{"formula": "WMo7N8", "sg": "P3m1", "xc": "PBEsol", "computed band gap [eV]": 0.00}
{"formula": "TiBiAl2O6", "sg": "R3, rhombohedral", "case": "on the lattice of TiBiFe2O6", "xc": "PBE", "net moment [μB per atom]": 0.10}